DFT results

Crystal; Space group; Theory; Hole mass (harmonic mean over directions) [m_e]
Ag3PO3; R3c; r2SCAN; 0.591
HfZr2S3Se3; R3; r2SCAN+rVV10; 0.325